r2SCAN predicts that PtTeSeS3 in P-1 (remark: doubtful: the gap is so narrow that the bands may be inverted) has a CBM effective mass of 0.36 m_0.